DFT results

wolframite-type FeWO4 (uniaxial strain ε = -0.8% along [001]) was studied in PET-OMat-S (machine-learned potential), where its strain energy equals 0.401 meV atom⁻¹ and its uniaxial stress (+ tensile, − compressive) equals -1.373 GPa.
Within DFT (LDA), rhombohedral CdMnO2 (R-3m, no. 166) (at 10 gigapascals) (remark: doubtful) is found to have a DOS within ~0.2 eV of EF of 0.178 states/eV per atom and a spin polarization near the Fermi level of 82.54 %.
Ba2ZrTaO6 (P4/mmm) was studied in DFT-PBE, where its DOS within ~0.2 eV of EF equals 0.199 states/eV per atom, its shear modulus (VRH average) equals 89.95 GPa, its Hill Young's modulus EH equals 227.6 GPa, its elastic stiffness constant C11 equals 316.2 GPa, its elastic stiffness constant C12 equals 87.47 GPa and its elastic stiffness constant C13 equals 84.88 GPa.
Within PBE+D3(BJ), monoclinic TiCl4 (P2/c, no. 13) (remark: doubtful) is found to have a me* of 3.76 m_e.